crystal; symmetry; functional; result
Cd2Hg2SeS2Te; Pm; DFT-PBEsol; theoretical band gap Eg 0.0 eV
V2NbSb; Ama2; DFT-r2SCAN; average volume per atom 16 A^3/atom
AuAlSrS3; Cmcm; DFT-PBEsol; orientationally averaged effective hole mass (harmonic average) 0.777 m₀
V2IrC; R3m; DFT-PBEsol; bulk modulus B0 296 GPa